{"compound": "Cu", "space_group": "#225", "system": "Cl-S complex formed by replacing two Cu atoms with one Cl and one S, 108-atom host supercell", "method": "RPBE on rescaled r2SCAN geometries", "remark": "not checked against measurements; the two sharing one site, which wasn't tried, may be lower; the interaction reaches far, so further shells and periodic images may matter; only an order of magnitude, with no vibrational entropy", "log10 of the equilibrium association constant K = [XY]/([X][Y]) in dilute solution at 100 °C (pair and free-solute concentrations per host atom)": 6.7, "log10 of the equilibrium association constant K = [XY]/([X][Y]) in dilute solution at 400 °C (pair and free-solute concentrations per host atom)": 4.2}